DFT results

compound  space group  system  theory  hole effective mass (harmonic mean over directions) [m_0]
ScBa$_2$TaO$_6$  Amm2, No. 38  constrained to the ScPb$_2$TaO$_6$ lattice  DFT (PBE)  1.701
Pb$_2$ZrTiO$_6$  P4/mmm, No. 123  -  DFT (LDA)  0.389